Computed values

Within harmonic transition-state theory on r²SCAN+rVV10//rev-vdW-DF2, the reaction Mo(cyclo[CCHCHCHCHCH])(C6H6)* → Mo(C6H6)* + cyclo[CCHCHCHCHCH]* on Mo/N-terminated β-Mo2N(001) (remark: the same calculation in rev-vdW-DF2 missed its lab check on barriers; an adsorbate's ring lies on the surface, and has nearly left its metal; a much lower path may exist) is found to have a log10 of the forward rate constant in s⁻¹ at 200 °C of -8.3, a log10 of the forward rate constant in s⁻¹ at 300 °C of -4.6 and a log10 of the forward rate constant in s⁻¹ at 400 °C of -2.0.
the reaction Al(acac)(CH3)2* → Al(acac)(CH3)* + CH3* on Mo(321) (acac: acetylacetonate) was studied in harmonic transition-state theory on optB88-vdW//rev-vdW-DF2 (remark: the same calculation in rev-vdW-DF2 missed its lab check on barriers), where its log10 of the forward rate constant in s⁻¹ at 200 °C equals 12.2, its log10 of the forward rate constant in s⁻¹ at 300 °C equals 12.4, its log10 of the forward rate constant in s⁻¹ at 400 °C equals 12.6 and its log10(k_rev/s⁻¹) at 300 °C, per site at unit coverages equals 8.0.
the reaction AlF2* → AlF* + F* on Al-terminated Ni2Al3(10-11) was studied in harmonic transition-state theory on optB88-vdW//rev-vdW-DF2 (remark: the same calculation in rev-vdW-DF2 missed its lab check on barriers), where its log10 of the forward rate constant in s⁻¹ at 200 °C equals 8.2, its log10 of the forward rate constant in s⁻¹ at 300 °C equals 9.0, its log10 of the forward rate constant in s⁻¹ at 400 °C equals 9.5 and its log10(k_rev/s⁻¹) at 300 °C, per site at unit coverages equals 6.8.
Within harmonic transition-state theory on RPBE//rev-vdW-DF2, the reaction AlH3(N(CH3)3)* → AlH2(N(CH3)3)* + H* on Al/Rh-terminated RhAl(110) precovered with 15.8 Al per nm² (1.01 nm² cell) (remark: the surface itself rearranges; an adsorbed state may be short-lived; the barrier may be too high, as the path starts above the reactants' lowest state; may be too fast, as any rise to the separated fragments isn't counted) is found to have a log10 of the forward rate constant in s⁻¹ at 200 °C of 7.1, a log10 of the forward rate constant in s⁻¹ at 300 °C of 8.1 and a log10 of the forward rate constant in s⁻¹ at 400 °C of 8.7.
Within harmonic transition-state theory on optB88-vdW//rev-vdW-DF2, the reaction CH3CH2OH* → CH3CHOH* + H* on Ru(0001) precovered with 1.9 (Cp) per nm² (1.59 nm² cell) (remark: the same calculation in rev-vdW-DF2 missed its lab check on clean surfaces' barriers) is found to have a log10 of the forward rate constant in s⁻¹ at 200 °C of 5.1, a log10 of the forward rate constant in s⁻¹ at 300 °C of 6.4, a log10 of the forward rate constant in s⁻¹ at 400 °C of 7.3 and a log10(k_rev/s⁻¹) at 300 °C, per site at unit coverages of 5.6.
Within harmonic transition-state theory on rev-vdW-DF2, the SiH2CH3* → CH3* + SiH2* step on the Si-terminated ZrSi2(021) slab (bulk axes ordered c < a < b) (remark: this method missed its lab check on barriers; the barrier may be too low, as DFT didn't follow the whole path; a much lower path may exist) is found to have a log10 of the forward rate constant in s⁻¹ at 200 °C of -5.2, a log10 of the forward rate constant in s⁻¹ at 300 °C of -2.2, a log10 of the forward rate constant in s⁻¹ at 400 °C of -0.1 and a log10(k_rev/s⁻¹) at 300 °C, per site at unit coverages of -3.9.
the reaction NH2* + O* → NH* + OH* on Sc/Si-terminated ScSi(010) (axes c < a < b) was studied in harmonic transition-state theory on r²SCAN+rVV10//rev-vdW-DF2 (remark: the same calculation in rev-vdW-DF2 missed its lab check on barriers), where its log10(k_f/s⁻¹) at 200 °C, per site at unit coverages equals 1.4, its log10(k_f/s⁻¹) at 300 °C, per site at unit coverages equals 3.4, its log10(k_f/s⁻¹) at 400 °C, per site at unit coverages equals 4.8 and its log10(k_rev/s⁻¹) at 300 °C, per site at unit coverages equals 9.4.
the reaction Ir(CH2CHCH2)3* → Ir(CH2CHCH2)2(CH2CHCH)* + H* on Ir(111) precovered with 1.9 CH2CHCH2 per nm² (1.61 nm² cell) was studied in harmonic transition-state theory on RPBE//rev-vdW-DF2 (remark: may be too fast, as any rise to the separated fragments isn't counted; the reactant is unbound in this method, so this means little), where its log10 of the forward rate constant in s⁻¹ at 200 °C equals 13.0, its log10 of the forward rate constant in s⁻¹ at 300 °C equals 13.1 and its log10 of the forward rate constant in s⁻¹ at 400 °C equals 13.1.
the reaction (EtCp)* → cyclo[C(CHCH3)CHCHCHCH]* + H* on Ni/Si-terminated NiSi(010) (axes b < a < c) was studied in harmonic transition-state theory on rev-vdW-DF2 (remark: this method missed its lab check on barriers), where its log10 of the forward rate constant in s⁻¹ at 200 °C equals 7.2, its log10 of the forward rate constant in s⁻¹ at 300 °C equals 8.3, its log10 of the forward rate constant in s⁻¹ at 400 °C equals 9.1 and its log10(k_rev/s⁻¹) at 300 °C, per site at unit coverages equals 3.3.
Within harmonic transition-state theory on optB88-vdW//rev-vdW-DF2, CH3CH2OH* → CH2CH2OH* + H* on Pt(111) (remark: the same calculation in rev-vdW-DF2 missed its lab check on barriers) is found to have a log10 of the forward rate constant in s⁻¹ at 200 °C of 3.7, a log10 of the forward rate constant in s⁻¹ at 300 °C of 5.1, a log10 of the forward rate constant in s⁻¹ at 400 °C of 6.1, a log10(k_rev/s⁻¹) at 300 °C, per site at unit coverages of 5.3 and a log10 of the reaction probability per gas-surface collision at 300 °C of -5.1.
Within harmonic transition-state theory on rev-vdW-DF2, the bond-breaking step HCOOH* → HCOO* + hydrogen adatom on rhodium (211) with a preadsorbed CO density of 9.4 nm⁻² (slab area 1.07 × 10⁻¹⁴ cm² per cell) (remark: this method missed its lab check on clean surfaces' barriers) is found to have a log10 of the forward rate constant in s⁻¹ at 200 °C of 1.4, a log10 of the forward rate constant in s⁻¹ at 300 °C of 3.2, a log10 of the forward rate constant in s⁻¹ at 400 °C of 4.5, a log10(k_rev/s⁻¹) at 300 °C, per site at unit coverages of 5.2 and a log10 of the reactive sticking coefficient at 300 °C, neglecting site blocking by the layer of -7.3.
Within harmonic transition-state theory on r²SCAN+rVV10//rev-vdW-DF2, the reaction Hf(NH3)CpCl2* → Hf(NH2)CpCl2* + H* on Hf/N-terminated HfN(100) (remark: the same calculation in rev-vdW-DF2 missed its lab check on barriers; the barrier may be too low, as DFT didn't follow the whole path) is found to have a log10 of the forward rate constant in s⁻¹ at 200 °C of 7.7, a log10 of the forward rate constant in s⁻¹ at 300 °C of 8.7, a log10 of the forward rate constant in s⁻¹ at 400 °C of 9.3 and a log10(k_rev/s⁻¹) at 300 °C, per site at unit coverages of -10.8.